Simulation summary

According to DFT-r2SCAN, Sc6AsTe3Se2 (C2/m) has a number of electrons in occupied 5s states per Te atom of 1.7, an E_F-referenced center of mass of the occupied Te 5s partial DOS of -12.53 eV, a number of electrons in occupied 5p states per Te atom of 4.7, an E_F-referenced center of mass of the occupied Te 5p partial DOS of -4.11 eV, a number of electrons in occupied 4p states per Se atom of 4.7 and an E_F-referenced center of mass of the occupied Se 4p partial DOS of -5.28 eV.

At the r2SCAN+U+rVV10 level, CrVI4 (#2) shows a number of electrons in occupied 3d states per Cr atom of 4.7, a normalized first moment of the occupied Cr 3d projected density of states about the VBM of -2.19 eV, a number of electrons in occupied 3d states per V atom of 3.7, a normalized first moment of the occupied V 3d projected density of states about the VBM of -1.47 eV, a number of electrons in occupied 5p states per I atom of 5.4 and a normalized first moment of the occupied I 5p projected density of states about the VBM of -3.10 eV.

According to DFT-r2SCAN, CaYZn2 (#225) has a number of electrons in occupied 4d states per Y atom of 2.7, an E_F-referenced center of mass of the occupied Y 4d partial DOS of -1.56 eV, a number of electrons in occupied 3d states per Zn atom of 10 and an E_F-referenced center of mass of the occupied Zn 3d partial DOS of -7.17 eV.

According to DFT-r2SCAN, Y5Sn11 (#71) has a number of electrons in occupied 4d states per Y atom of 2.3, an E_F-referenced center of mass of the occupied Y 4d partial DOS of -2.23 eV, a number of electrons in occupied 5s states per Sn atom of 1.4, an E_F-referenced center of mass of the occupied Sn 5s partial DOS of -7.21 eV, a number of electrons in occupied 5p states per Sn atom of 2.6 and an E_F-referenced center of mass of the occupied Sn 5p partial DOS of -2.75 eV.

According to DFT-r2SCAN, TaNb4In (C2/m) has a number of electrons in occupied 5p states per In atom of 2.3 and an E_F-referenced center of mass of the occupied In 5p partial DOS of -2.68 eV.

At the DFT-r2SCAN level, NbV2Mn3 (#123) shows a number of electrons in occupied 4d states per Nb atom of 4.5, an E_F-referenced center of mass of the occupied Nb 4d partial DOS of -1.98 eV, a number of electrons in occupied 3d states per V atom of 3.9, an E_F-referenced center of mass of the occupied V 3d partial DOS of -1.93 eV, a number of electrons in occupied 3d states per Mn atom of 5.8 and an E_F-referenced center of mass of the occupied Mn 3d partial DOS of -2.47 eV.

According to DFT-r2SCAN, YMg2Au3 (#164) has a number of electrons in occupied 4d states per Y atom of 2.4, an E_F-referenced center of mass of the occupied Y 4d partial DOS of -2.66 eV, a number of electrons in occupied 5d states per Au atom of 9.7 and an E_F-referenced center of mass of the occupied Au 5d partial DOS of -4.99 eV.

According to DFT-r2SCAN, MgPd2In2 (P-3m1) has a number of electrons in occupied 4d states per Pd atom of 9.5, an E_F-referenced center of mass of the occupied Pd 4d partial DOS of -3.18 eV, a number of electrons in occupied 5s states per In atom of 1.2, an E_F-referenced center of mass of the occupied In 5s partial DOS of -5.87 eV, a number of electrons in occupied 5p states per In atom of 2.2 and an E_F-referenced center of mass of the occupied In 5p partial DOS of -2.94 eV.

According to r2SCAN+rVV10, C22H34Co2N2O20 (#2) has a number of electrons in occupied 2p states per N atom of 3.1, a normalized first moment of the occupied N 2p projected density of states about the VBM of -8.36 eV, a number of electrons in occupied 1s states per H atom of 0.5, a normalized first moment of the occupied H 1s projected density of states about the VBM of -7.65 eV, a number of electrons in occupied 3d states per Co atom of 7.2 and a normalized first moment of the occupied Co 3d projected density of states about the VBM of -1.96 eV.

At the DFT-r2SCAN level, Pb2TiO(SeO3)2ClF (#4) shows a number of electrons in occupied 2p states per F atom of 5.6 and a normalized first moment of the occupied F 2p projected density of states about the VBM of -3.53 eV.

At the DFT-r2SCAN level, Ca2Pt7AlAs3 (#119) shows a number of electrons in occupied 4p states per As atom of 3.9 and an E_F-referenced center of mass of the occupied As 4p partial DOS of -4.55 eV.

According to DFT-r2SCAN, PdPt3 (#139) has a number of electrons in occupied 4d states per Pd atom of 9.2, an E_F-referenced center of mass of the occupied Pd 4d partial DOS of -2.90 eV, a number of electrons in occupied 5d states per Pt atom of 8.9 and an E_F-referenced center of mass of the occupied Pt 5d partial DOS of -3.31 eV.

At the DFT-r2SCAN level, Sc3IrGa2Al3 (#189) shows a number of electrons in occupied 3d states per Sc atom of 1.8, an E_F-referenced center of mass of the occupied Sc 3d partial DOS of -1.76 eV, a number of electrons in occupied 5d states per Ir atom of 8.2, an E_F-referenced center of mass of the occupied Ir 5d partial DOS of -2.90 eV, a number of electrons in occupied 4s states per Ga atom of 1.1 and an E_F-referenced center of mass of the occupied Ga 4s partial DOS of -6.65 eV.

At the DFT-r2SCAN level, Nb3V8Ru (#160) shows a number of electrons in occupied 4d states per Nb atom of 4.2, an E_F-referenced center of mass of the occupied Nb 4d partial DOS of -1.84 eV, a number of electrons in occupied 3d states per V atom of 4.0, an E_F-referenced center of mass of the occupied V 3d partial DOS of -1.53 eV, a number of electrons in occupied 4d states per Ru atom of 7.2 and an E_F-referenced center of mass of the occupied Ru 4d partial DOS of -2.59 eV.

At the DFT-r2SCAN level, YOsPO (P4/nmm) shows a number of electrons in occupied 2p states per O atom of 4.9 and an E_F-referenced center of mass of the occupied O 2p partial DOS of -4.31 eV.

According to DFT-r2SCAN, La2CoSi3 (#191) has a number of electrons in occupied 3p states per Si atom of 2.9 and an E_F-referenced center of mass of the occupied Si 3p partial DOS of -3.01 eV.